formula  space group  case  method  result
NbHfSrBaO6  No. 119  -  MACE-MPA-0 (machine-learned potential)  V/N 14.3 Å3/atom
Co3FeLi2O8  No. 160  -  DFT (PBE)  formation energy -1.32 eV/atom
yttrium nickel borocarbide (YNi2B2C)  No. 139  at 10 GPa  DFT (PBEsol)  V/N 10.1 Å3/atom
RbRu2Ge2  Fddd  -  PET-MAD-S 1.6 (machine-learned potential)  V/N 21.7 Å3/atom